Simulation summary

HSE06 on r2SCAN geometries run on amorphous InGaZnO4 of low density (5.53 g/cm³), O atom (neighbours In at 2.07 Å (which has 4 O), Zn at 2.12 Å (4 O), In at 2.14 Å (5 O), In at 2.18 Å (5 O); 2.53 Å from the defect) at an O vacancy holding one H (charge +1; as H on metal; the missing O was bonded to 1 In, 1 Ga and 1 Zn; nearest metals Ga at 1.7 Å, Zn at 2.0 Å, In at 2.3 Å, Ga at 2.8 Å and Ga at 3.3 Å) (remark: such values missed their lab check; a learned potential made the glass; includes a lasting rearrangement of the glass) finished: ¹⁷O C_Q = -3.69 MHz, EFG tensor asymmetry = 0.82
DFT (r2SCAN) run on amorphous In-Ga-Zn oxide (In:Ga:Zn = 2:2:1), O atom (bonded to 2 In and 1 Zn; 3.58 Å from the defect) at interstitial H (charge -1; as a hydroxyl; nearest metals Ga at 2.3 Å, Ga at 2.8 Å, In at 2.9 Å, Zn at 2.9 Å and In at 3.3 Å) (remark: such values missed their lab check; a learned potential made the glass; metals trap two of the electrons, and in HSE06 such forms are almost never as stable as charge +1; includes a lasting rearrangement of the glass) finished: ¹⁷O C_Q = 5.80 MHz, EFG tensor asymmetry = 0.34
DFT (r2SCAN) run on non-crystalline In-Ga oxide of metal composition In:Ga = 2:1, O atom (bonded to 2 In and 1 Ga at 1.83 to 2.30 Å), quenched structure 1, no defects (remark: such values missed their lab check; a learned potential made the glass) finished: ¹⁷O C_Q = 5.23 MHz, EFG tensor asymmetry = 0.16
DFT (r2SCAN) run on amorphous In-Ga-Zn oxide (In:Ga:Zn = 5:1:6), O atom (bonded to 2 In and 2 Zn; 2.71 Å from the defect) at interstitial H (charge -1; as H on metal; nearest metals Zn at 1.7 Å, Zn at 1.8 Å, In at 2.6 Å, In at 2.9 Å and Ga at 3.0 Å) (remark: such values missed their lab check; a learned potential made the glass; usually not the lowest form at this charge) finished: ¹⁷O C_Q = 2.22 MHz, EFG tensor asymmetry = 0.50
HSE06 on r2SCAN geometries run on amorphous In-Ga-Zn oxide (In:Ga:Zn = 2:1:2), O atom (bonded to 1 In, 1 Ga and 2 Zn; 2.83 Å from the defect) at an O vacancy (charge +2; the missing O was bonded to 2 In, 1 Ga and 1 Zn; nearest metals Ga at 2.1 Å, Zn at 2.4 Å, In at 2.4 Å, In at 2.6 Å and Ga at 3.2 Å) (remark: such values missed their lab check; a learned potential made the glass) finished: ¹⁷O C_Q = 3.89 MHz
LAK on r2SCAN geometries run on amorphous phase of In-Ga-Zn-O with 2:1:3 cation stoichiometry, O atom (bonded to 3 In; to 3 In and 1 Zn without the defect; 3.38 Å from the defect) at interstitial H (charge -1; as a hydroxyl; nearest metals Zn at 2.5 Å, Zn at 2.5 Å, Zn at 2.6 Å, In at 2.7 Å and In at 2.7 Å) (remark: such values missed their lab check; a learned potential made the glass; metals trap two of the electrons, and in HSE06 such forms are almost never as stable as charge +1; includes a lasting rearrangement of the glass) finished: ¹⁷O C_Q = 3.72 MHz
LAK on r2SCAN geometries run on amorphous In-Ga oxide (In:Ga = 3:1), O atom (bonded to 4 In; 3.64 Å from the defect) at an O vacancy holding one H (charge -1; as H on metal; the missing O was bonded to 4 In; nearest metals Ga at 1.6 Å, In at 2.2 Å, In at 2.3 Å, In at 2.6 Å and In at 3.7 Å) (remark: such values missed their lab check; a learned potential made the glass; it may ionize in a larger cell; metals trap two of the electrons, and in HSE06 such forms are almost never as stable as charge +1) finished: ¹⁷O C_Q = 2.65 MHz
HSE06 on r2SCAN geometries run on amorphous In-Ga-Zn oxide (In:Ga:Zn = 5:1:3), O atom (bonded to 4 In; 3.82 Å from the defect) at an O vacancy holding one H (charge -1; as H on metal; the missing O was bonded to 1 Ga and 2 Zn; nearest metals Zn at 2.0 Å, Zn at 2.0 Å, Ga at 2.1 Å, In at 2.6 Å and Ga at 3.3 Å) (remark: such values missed their lab check; a learned potential made the glass; metals trap two of the electrons, and in HSE06 such forms are almost never as stable as charge +1) finished: ¹⁷O C_Q = 0.97 MHz
DFT (r2SCAN) run on non-crystalline In-Ga oxide of metal composition In:Ga = 1:2, O atom (bonded to 1 In and 3 Ga; to 1 In and 2 Ga without the defect; 3.02 Å from the defect) at interstitial H (charge -1; as a hydroxyl; nearest metals Ga at 2.3 Å, Ga at 2.5 Å, In at 2.7 Å, Ga at 2.9 Å and In at 3.1 Å) (remark: such values missed their lab check; a learned potential made the glass; metals trap two of the electrons, and in HSE06 such forms are almost never as stable as charge +1) finished: ¹⁷O C_Q = -3.63 MHz, EFG tensor asymmetry = 0.15
HSE06 on r2SCAN geometries run on amorphous phase of In-Ga-Zn-O with 10:1:1 cation stoichiometry, O atom (bonded to 4 In at 2.07 to 2.19 Å), quenched structure 1, no defects (remark: such values missed their lab check; a learned potential made the glass) finished: ¹⁷O C_Q = -2.07 MHz
LAK on r2SCAN geometries run on amorphous In-Ga-Zn oxide (In:Ga:Zn = 4:1:1), O atom (bonded to 3 In at 2.06 to 2.11 Å), defect-free, quenched sample 1 (remark: such values missed their lab check; a learned potential made the glass) finished: ¹⁷O C_Q = 4.31 MHz
DFT (r2SCAN) run on amorphous In-Ga-Zn oxide (In:Ga:Zn = 1:1:2), O atom (bonded to 2 Ga and 1 Zn at 1.84 to 2.02 Å), defect-free, quenched sample 4 (remark: such values missed their lab check; a learned potential made the glass; the sign means little, as η is near 1) finished: ¹⁷O C_Q = 4.52 MHz, EFG tensor asymmetry = 0.95
DFT (r2SCAN) run on amorphous phase of In-Ga-Zn-O with 3:1:2 cation stoichiometry, O atom (bonded to 1 In, 1 Ga and 1 Zn at 1.81 to 2.17 Å) (the lower in coupling of 2 such), quenched structure 7, no defects (remark: such values missed their lab check; a learned potential made the glass) finished: ¹⁷O C_Q = 4.40 MHz, EFG tensor asymmetry = 0.59
DFT (r2SCAN) run on amorphous phase of In-Ga-Zn-O with 2:1:1 cation stoichiometry, O atom (bonded to 2 In and 2 Zn; 3.95 Å from the defect) at an O vacancy (charge 0; the missing O was bonded to 2 In and 1 Ga; nearest metals Ga at 1.6 Å, In at 1.9 Å, In at 2.6 Å, Zn at 2.7 Å and Zn at 2.9 Å) (remark: such values missed their lab check; a learned potential made the glass) finished: ¹⁷O C_Q = -3.63 MHz, EFG tensor asymmetry = 0.84
DFT (r2SCAN) run on amorphous In-Ga-Zn oxide (In:Ga:Zn = 1:2:1), O atom (bonded to 2 In and 2 Ga; 2.18 Å from the defect) at an O vacancy (charge +2; the missing O was bonded to 1 In and 2 Ga; nearest metals Ga at 2.1 Å, In at 2.4 Å, Ga at 2.5 Å, Ga at 3.2 Å and Ga at 3.4 Å) (remark: such values missed their lab check; a learned potential made the glass) finished: ¹⁷O C_Q = 2.95 MHz, EFG tensor asymmetry = 0.34
r2SCAN with semicore states run on non-crystalline In-Zn oxide of metal composition In:Zn = 1:1, O atom (bonded to 3 In and 1 Zn at 2.11 to 2.27 Å), quenched structure 3, no defects (remark: such values missed their lab check; a learned potential made the glass) finished: ¹⁷O C_Q = -2.77 MHz